{"formula": "cubic NbHfSrBaO₆", "sg": "F4̄3m", "case": "substitutional N on the O site (NO), sublattice concentration 1/24", "xc": "PBEsol+DMFT", "largest lasting moment of a d shell in the paramagnet [μB]": 0.436, "largest instantaneous moment of a d shell [μB]": 1.476}
{"formula": "hexagonal CrMoTa₂N₄(112̄0) slab", "sg": "P6̄m2", "case": "4.2 Å thick film", "xc": "PBEsol+DMFT", "largest lasting moment of a d shell in the paramagnet [μB]": 1.005, "largest instantaneous moment of a d shell [μB]": 2.122, "mass enhancement of the quasiparticles": 1.363}
{"formula": "orthorhombic CrAs₂", "sg": "Pnn2", "case": "substitutional S on the As site (SAs), sublattice concentration 1/24", "xc": "PBEsol+DMFT", "largest lasting moment of a d shell in the paramagnet [μB]": 2.772, "largest instantaneous moment of a d shell [μB]": 3.124}
{"formula": "tetragonal AuRhSr₂Ba₂", "sg": "P4̄m2", "xc": "PBEsol+DMFT", "largest lasting moment of a d shell in the paramagnet [μB]": 0.003, "largest instantaneous moment of a d shell [μB]": 0.862, "mass enhancement of the quasiparticles": 1.005}